Q: What does LDA give for KHBrI [No. 6]?
A: The calculated smallest direct gap is 3.718 eV.

Task: estimate the evGW0@r2SCAN result for calcium lead telluride (CaPbTe2) [No. 166].
Answer: calculated smallest direct gap 2.309 eV

Q: What does HISS give for chalcopyrite CdGeP2 [No. 122] (-3% biaxial strain in the (110) plane)?
A: The calculated smallest direct gap is 1.849 eV, the energy relative to the unstrained cell is 20.49 meV/atom and the mean in-plane stress, positive in tension is -5.013 GPa.
Measurements on unstrained CdGeP2 (chalcopyrite, I-42d) find a band gap of 1.72 eV (298 K, direct).

Q: What does HSE06 give for InGa4P4Sb [No. 160]?
A: The calculated smallest direct gap is 0.563 eV and the hole mass (harmonic mean over directions) is 0.197 m_e.

Task: estimate the DD-PBE0 result for BeO [P42/mnm] (+2.4% biaxial strain in the (001) plane, other dimensions held).
Answer: calculated smallest direct gap 10.22 eV
Experiment gives unstrained BeO (P63mc) a band gap of 10.4 eV.

Q: What does HISS give for BaSr3O4 [Pm-3m] (-1% biaxial strain in the (001) plane)?
A: The calculated smallest direct gap is 4.457 eV, the energy relative to the unstrained cell is 2.251 meV/atom and the mean in-plane stress, positive in tension is -2.048 GPa.

Task: estimate the HSE06 result for SrMgPCl [No. 156].
Answer: calculated smallest direct gap 3.112 eV

Q: What does HISS+SOC give for magnesium copper gallium selenide (Mg2CuGaSe4) [No. 121] (+0.8% uniaxial strain along [110])?
A: The calculated smallest direct gap is 2.602 eV.

Q: What does HSEsol give for TiGeO4 [No. 119]?
A: The calculated smallest direct gap is 4.194 eV.

Task: estimate the PBEsol result for Ga2TaSbO8 [No. 65].
Answer: calculated smallest direct gap 1.685 eV

Task: estimate the r2SCAN+D4 result for SrZnB2O5 [No. 5].
Answer: calculated smallest direct gap 4.775 eV

Task: estimate the r2SCAN+D3(BJ)-ATM result for KRbH2F4 [No. 97] (at 2 GPa).
Answer: calculated smallest direct gap 8.117 eV